1. cubic Ag3Zn (Pm-3m): r2SCAN meta-GGA net magnetic moment μ 0.00 μB/atom
2. orthorhombic MnMoN2 (Pbcm): r2SCAN meta-GGA ρ_calc 7.39 g/cm^3, E_compound − E_competing phases 11 meV per atom, atomization energy per atom 5.24 eV/atom
3. tetragonal Be8Ge15N32WZn8 (110) surface (P-4): r2SCAN meta-GGA surface energy γ 1.87 J/m²
4. orthorhombic Mg30Se32Sn (Amm2): r²SCAN+rVV10 elastic shear modulus 45 GPa, modulus of elasticity in tension 110 GPa
5. monoclinic O2Si (C2/m): r2SCAN meta-GGA net magnetic moment μ 0.00 μB/atom
6. triclinic Ba7CuF48Ir8 (P1): r2SCAN meta-GGA ρ_calc 6.30 g/cm^3, E_compound − E_competing phases 21 meV per atom, atomization energy per atom 4.41 eV/atom
7. Rb4MgO3 (P-1), (1-11) surface: HSE06, as a correction to r²SCAN+rVV10 (remark: about 0.7 eV more on a face of like energy) HSE06 ionization potential of the most stable surface 1.42 eV, HSE06 electron affinity -2.16 eV
8. cubic Fe2MnSi (Fm-3m): r2SCAN meta-GGA largest atom-resolved magnetic moment 2.76 μB, magnetisation μ0M 0.00 T, magnitude of the spin polarization at the Fermi level 0.00 %, ferromagnetic stabilization energy relative to the lowest competing magnetic order -50 meV per magnetic atom; vs measured: saturation moment per atom = 0.44 μB (L2_1)
9. RbY3Hf2O9 (P21): r²SCAN+rVV10 elastic shear modulus 70 GPa, modulus of elasticity in tension 179 GPa
10. orthorhombic CFe2SiTh (Cmcm): r2SCAN meta-GGA compression modulus 144 GPa
11. monoclinic CuO6V2 (C2/c): r²SCAN+U E_f -1.99 eV/atom
12. orthorhombic B4FN3O (Pnma): r2SCAN meta-GGA electronic contribution to the dielectric constant from r2SCAN 3.10
13. Mg2InTaO6 (R3): DFT (PBEsol) ρ_calc 6.52 g/cm^3, E_compound − E_competing phases 24 meV per atom
14. orthorhombic BiSbSe3 (Pnma): r²SCAN+D4 calculated Eg 1.14 eV
15. ZrCoBi (F-43m), (100) surface, no spin: r2SCAN meta-GGA surface energy γ 1.71 J/m²
16. BaCaTiO4 (P21/c): HSE06 hybrid DFT calculated Eg 5.90 eV